Computed values

With r2SCAN, we obtain for W on the Si site (W_Si) in 3C-SiC [F4̄3m, #216] (defect charge of +2) a distance from W to C (the 4 nearest C) of 1.96 Å and a stretching force constant between W and C (the 4 nearest C) of 19.6 eV/Å².